Computed values

formula & symmetry & system & functional & remark & electronic density of states near the Fermi level (within about 0.4 eV) [states/eV per atom] \\
\hline
LaCu2Al3 & P6/mmm & Co substituting for Cu, 1 in 18 & HSE06 & - & 0.260 \\
Sr2MgGa3Al4 & C222 & Ca on the Sr site, 1 out of 6 & BEEF-vdW & - & 0.284 \\
HfTa3C2 & P-3m1 & Y substituting for Hf, 1 in 6 & HSE06 & - & 0.378 \\
Ca4Rh3H12 & Im-3m & F on the H site (1-fold site), 1 out of 24 & HSE06 & doubtful & 0.109 \\
Nb2O2F3 & C2/c & S substituting for O, 1 in 8 & SOGGA & - & 0.355 \\
BaCa2LaAg4 & R-3m & Sr on the Ba site, 1 out of 4 & r²SCAN & - & 0.682 \\
Ta3NbV2C6 & P4mm & Hf substituting for V (site 1 of 2), 1 in 8 & r2SCAN+SOC & - & 0.383 \\
ZrPd2Si2 & I4/mmm & neutral vacant Zr site, 25 atoms/cell & AM05 & - & 0.561 \\
Ir5AuZn6 & Immm & neutral Au-on-Ir antisite (site 1 of 3), 24 atoms/cell & HSE06 & - & 0.235 \\
SnPt7Al4 & Cm & middle pair & HSE06 & - & 0.248 \\
PtAu & P6_3/mmc & neutral Au-on-Pt antisite, 48 atoms/cell & HSE06 & - & 0.414 \\
Nb7ReRh8 & C2/m & far pair & r2SCAN+SOC & - & 0.727 \\